Sn8SSe3Te4 (R-3m) by r2SCAN+rVV10+SOC (remark: doubtful: it includes the strain energy of another functional's geometry) → heat of formation -0.35 eV/atom
triclinic As4Se7 (P-1) by r2SCAN+D3(BJ) → heat of formation 0.05 eV/atom
rhombohedral NbScP2 (R-3m) by MACE-MPA-0 (machine-learned potential) → heat of formation -1.10 eV/atom
cubic InAu2Lu (Fm-3m) by PBEsol → heat of formation -0.69 eV/atom
cubic Ga2MgSr (Fm-3m) by TPSS → heat of formation -0.29 eV/atom
cubic GaLa2Ge (Fm-3m) by r2SCAN → heat of formation -0.67 eV/atom
rhombohedral AuLaO3 (R-3c) by r2SCAN → heat of formation -1.78 eV/atom
Cu2MnI4 (I-42m) by PBEsol → heat of formation -0.39 eV/atom
monoclinic Ga2InPSb2 (Cm) by r2SCAN → heat of formation -0.26 eV/atom
Mg4Sn3GeSb8 (P1) by PBEsol → heat of formation -0.07 eV/atom
orthorhombic Cd2PbTe3 (Pmn2_1) by LDA (remark: doubtful: it includes the strain energy of another functional's geometry) → heat of formation -0.24 eV/atom
ZnCdHg2SeTe3 (Pmm2) by MS2 (remark: doubtful: it includes the strain energy of another functional's geometry) → heat of formation -0.30 eV/atom
Ba2SrCa7Zn2 (I4mm) by r2SCAN → heat of formation -0.04 eV/atom
rhombohedral InGeSb (R-3m) by SG4 → heat of formation 0.13 eV/atom
monoclinic CdZnMg2Te4 (Pm) by OFR2 → heat of formation -0.69 eV/atom
tetragonal FeSrGe (P4/nmm) by AM05 (remark: not the ground state; doubtful: it includes the strain energy of another functional's geometry) → heat of formation -0.28 eV/atom
rhombohedral ordered HgS0.75Se0.25 (R3m) by PBEsol → heat of formation -0.20 eV/atom
monoclinic PdKCsI2Cl2 (P2/m) by r2SCAN → heat of formation -1.44 eV/atom
Rb2YSbTe4 (P2/m) by PET-OMat-S (machine-learned potential) → heat of formation -0.97 eV/atom
tetragonal CuLaOTe (P4/nmm) by SevenNet-0 (machine-learned potential) → heat of formation -1.93 eV/atom
orthorhombic Al4Pd2Ir (Cmmm) by PBEsol → heat of formation -0.80 eV/atom
cubic AgPt4Sr (F-43m) by HSE06 → heat of formation -0.55 eV/atom
AlNiP (P-6m2) by HSE06 → heat of formation -0.32 eV/atom
NaBaAgSnTe2S2 (C2) by LDA (remark: doubtful: it includes the strain energy of another functional's geometry) → heat of formation -0.82 eV/atom